First-principles data

[r2SCAN] O_i near the Al2O3/GaN(0001) interface, 2.2 Å into the GaN from interface 1, the Ga face, (0001), of GaN against Al2O3, bonded to 4 Ga at charge +2, bonded to 3 Ga at charge -2 (remark: one site in one model; shallow levels aren't counted; includes a wider rearrangement of the stack; the defect moves or rebonds away from this site; its depth differs with its charge): equilibrium charge state with E_F = E_VBM of GaN = 2 e, stable defect charge state at E_F = E_C of GaN = -2 e